{"formula": "hexagonal V4N2PAs", "sg": "P-6m2, #187", "case": "C at the N position, substituted fraction x = 1/8", "xc": "DFT-r2SCAN", "cell parameter a [Å]": 3.065, "lattice parameter c [Å]": 11.10, "average distance from the impurity site to the 6 nearest atoms [Å]": 2.048, "relative change in volume per atom [%]": 0.129}
{"formula": "MoCoNi2Si5", "sg": "Imm2", "case": "(100) surface, 7.6 Å film", "xc": "DFT (LDA)", "remark": "doubtful: it includes the strain energy of another functional's geometry", "γ_surf [J/m2]": 1.93}